PaHI2 (space group R3m) by r2SCAN+rVV10 -> magnetic moment 0.5 Bohr magnetons per atom
Ce2TlRb3Se6 (space group C2/m) by r2SCAN+SOC -> valence-band spin splitting Δv 0.00 meV, spin-splitting parameter α of the valence band 0.00 eV Å, conduction-band spin splitting Δc 0.00 meV, spin-splitting parameter α of the conduction band 0.00 eV Å
Al2Pt7CaSr2 (space group R-3m) by r²SCAN -> 400–700 nm absorption cross section per volume of a sphere in water in the small-particle limit 19 μm²/μm³, 700–1350 nm absorption cross section per volume of a sphere in water in the small-particle limit 4.6 μm²/μm³
C9H13Cl3N2O (space group P-1) by r2SCAN+rVV10 -> density of states effective mass for electrons 10 m0, Nc at 300 K 8.5e+20 cm⁻³, energy offset of the second conduction band from the first 0.01 eV, hole density-of-states effective mass 19 m0, valence-band effective DOS at 300 K 2e+21 cm⁻³, valence-band separation Ev1 − Ev2 0.00 eV
Sn2AuPd4Ca (space group R-3m) by r²SCAN -> Sn 5p orbital occupancy per atom 2.9, mean energy of the filled tin 5p states measured from the Fermi level -3.43 eV
Cs2SnSbH (space group P21/m) by r2SCAN+rVV10 -> electron m* (∥ b) 0.10 m0, electron effective mass along a direction 2° from [001] 0.63 m0, electron effective mass m* along a direction tilted 2° from the reciprocal axis a* 1.4 m0
ScZr2 (space group P6/mmm) by r²SCAN -> Sc 3d orbital occupancy per atom 1.7, mean energy of the filled scandium 3d states measured from the Fermi level -0.99 eV, Zr 4d orbital occupancy per atom 3.3, mean energy of the filled zirconium 4d states measured from the Fermi level -1.04 eV
Ca2AuGa4Al3 (space group P-4m2) by r²SCAN -> atomic volume 20 Å³/atom
Tc2Tl3NaO8 (space group C2/m) by r²SCAN -> resistivity × MFP, worst axis 493 ×10⁻¹⁶ Ω m², spin polarization of the current 100 %
Zn2Pd3La2 (space group C2/m) by r²SCAN -> nearest-neighbour bond length d(Pd–Zn) 2.59 angstrom, nearest-neighbour bond length d(La–Pd) 3.04 angstrom
MgGeP (space group P-3m1) by r²SCAN -> interband imaginary permittivity ε″ at 3 eV 6.2, interband imaginary permittivity ε″ at 5 eV 12
DyAgTe2 (space group P-421m) by HSE06 (remark: 4f levels left out) -> calculated lowest direct bandgap 1.46 eV, calculated energy gap including spin-orbit interaction 1.35 eV, calculated minimum direct band gap with spin-orbit coupling 1.39 eV
ordered NiGa0.25Al0.75 (space group P4/mmm) by r²SCAN -> N(EF) 0.40 per eV per atom
ordered HgSn0.5Si0.5As2 (space group I-4) by r2SCAN+rVV10 -> bulk modulus B 64 GPa
CsWBr6 (space group R3m) by r2SCAN+U+rVV10 -> modulus of the W atomic spin moment with SO coupling 0.70 Bohr magnetons, net spin moment μS from a spin-orbit calculation 0.93 μB per formula unit
V5CoO12 (space group P1) by r2SCAN+U -> modulus of rigidity 34.9 GPa, E-modulus 89.6 GPa, Poisson ratio (ν) 0.28, theoretical density 3.49 g/cc, bulk modulus 68.3 GPa, universal elastic anisotropy (AU) 0.36